r2SCAN molecular dynamics run on monolayer of WSe2, one impact of a neutral 25 eV Ar atom, incident along the normal, aimed at a point 0.1 Å from the middle of the widest gap between the top atoms, on a line that passes 1.81 Å from Se at the top and 1.94 Å from Se at the top, slab at 0 K (remark: not checked against measurements; one trajectory, not a mean) finished: final translational energy E_f of scattered Ar = 4.86 eV, ratio of outgoing to incoming kinetic energy for scattered argon = 19.4 %, exit angle of the scattered Ar from the surface normal = 1 °, angle between the incoming and outgoing velocity vectors of the reflected argon = 179 °
DFT (r2SCAN) run on heavily carbon-doped BP (F-43m, 1.3×10²¹ dopant atoms/cm³ on 3.12% of the phosphorus sites), neutral dopants arranged periodically, fixed undoped r2SCAN cell, without spin-orbit interaction (remark: not checked against measurements) finished: ΔE_V on doping (host-core aligned) = 0.111 eV, spectral weight P_Km(k) of the valence band edge state = 98 %, C contribution to the valence band maximum = 2.3 %, host-core-aligned shift of the conduction band minimum (CBM) with doping = 0.103 eV, spectral weight retained by the conduction band edge = 99 %, C contribution to the conduction band minimum = 0.3 %
RPBE//rev-vdW-DF2 run on loss of a C atom from CCHCHCC* to the Ir(100) surface, leaving CCHCHC* + C* (remark: not checked against measurements) finished: reaction energy relative to isolated adsorbed species, without coadsorbate interactions = -0.45 eV
hybrid DFT (HSE06) run on cation-substituted wurtzite AlN with 25 Mg and 25 Hf atoms per 100 cation sites and the dopants filling whole columns normal to the basal plane, Al24Mg12Hf12N48 cell at its equilibrium lattice parameters (remark: not checked against measurements) finished: lattice parameter a = 3.329 Å, lattice constant c = 4.951 Å
r2SCAN on HSE06 geometries run on rutile SnO2 (space group P42/mnm), Mo on Sn's site, charge +1, spin 1/2, about D2h symmetry, nucleus: Mo with 6 O at 1.94 to 1.99 Å, part of the defect and with the most spin (remark: transition-metal guests' couplings missed their lab check; the orbital term is left out, and may be large) finished: isotropic ⁹⁵Mo hyperfine coupling a = 53.0 MHz, anisotropic ⁹⁵Mo hyperfine constant b (A∥ = a + 2b) = 30.8 MHz
HSE06 ΔSCF on r2SCAN+rVV10 geometries run on OH/H-terminated Si0.5Ge0.5(100) (OH on Si and H on Ge of each dimer, alternating sides along the row), Si atom (in SiH3; bonded to 3 H, and to Si of the surface) of reacted Si2H6 (split into SiH3 (on Si) and H4OSi (with OH from the slab, with no bond to the surface)), at a coverage of 0.82/nm² (remark: its lab check passed, but had no case like this; one random arrangement of the alloy; other products may be lower) finished: E_B(Si 2p3/2) (adsorbate-free surface E_vac = 0, calibrated to one experimental line) = 104.54 eV, silicon 2p3/2 core-electron binding energy shift (ΔCEBE) from the same level in the substrate = 0.81 eV
r2SCAN+rVV10 run on pyridine adsorbed on AlN(10-10), with one OH on each top Al and one H on each top N, intact molecule, surface coverage 1.08 nm^-2 (remark: not checked against measurements; the surface is metastable, as it has a lower form) finished: adsorption energy, defined as E(adsorbate/surface) − E(surface) − E(free adsorbate) = -0.60 eV
B3LYP-D4/C-PCM run on SiF3-NHSiH3 cluster model of silicon nitride at the third transition state of Si–N cleavage by HF2⁻(aq), 4 further explicit waters, etchant at 1 mol/L, associative path; at this point: Si-O forms finished: d(Si–N) for the bond to the leaving group = 1.900 Å, imaginary-mode frequency ν_i (magnitude) = 74 1/cm, interatomic distance r(Si-O) for the developing bond = 3.185 Å, ∠(incoming group···central atom–leaving group) = 83 °